{"formula": "orthorhombic SnICl(010) surface", "sg": "Pca21", "xc": "r2SCAN+rVV10", "ionization energy [eV]": 6.62}
{"formula": "monoclinic CuMgSi3N5(010) surface", "sg": "Cc", "xc": "r2SCAN+rVV10", "ionization energy [eV]": 3.14}
{"formula": "Pb2Ta2O7", "sg": "P2/c", "case": "(100) surface", "xc": "DFT-r2SCAN", "ionization energy [eV]": 5.18}
{"formula": "orthorhombic Li2Ga2TiGeO8(110) surface", "sg": "P2221", "xc": "DFT-r2SCAN", "ionization energy [eV]": 7.02}